DFT results

## rhombohedral yttrium nickel aluminum germanide YNiAl$_{4}$Ge$_{2}$ (R-3m), pair: Al Ge
PET-OMATPES, in a cluster expansion on structures that the potential relaxed and DFT didn't results
share of antisites at 1000 K by a learned potential's cluster expansion: 0.0 %
ordering energy by a learned potential's cluster expansion: 281 meV per atom